Computed values

Q: What does r2SCAN+rVV10 give for N1 O2 Tl1 (P3$_1$21)?
A: The magnetization M is 0.00 μB/atom.

Q: What does DFT (r2SCAN) give for CsCl-type YCd?
A: The E$_f$ is -0.40 eV per atom.

Task: estimate the DFT (r2SCAN) result for Ca1 N4 U2 (R-3m).
Answer: V/N 14.1 Å3/atom

Q: What does DFT (r2SCAN) give for LiAuSn (P63/mmc)?
A: The E$_f$ is -0.43 eV per atom.

Task: estimate the r2SCAN0 result for Be1 Cl3 Li1 (C2/m).
Answer: calculated energy band gap 8.59 eV

Task: estimate the r2SCAN+rVV10 result for O1 Zn1 (F-43m).
Answer: calculated energy band gap 1.08 eV
In experiments on it, the band gap is 3.27 eV (zinc blende).

Q: What does r2SCAN+rVV10 give for anti-PbCl2-type Rb$_2$Te?
A: The B$_0$ is 13 GPa.

Task: estimate the DFT (PBE) result for I1 K1 (P6$_3$/mmc).
Answer: density 2.41 g/cm3 and cohesive energy per atom 2.55 eV per atom
As measured, I1 K1 (B1, Fm-3m) has a density of 3.13 g/cm³. As measured, I1 K1 (Fm-3m) has a cohesive energy of 122 kcal/mol.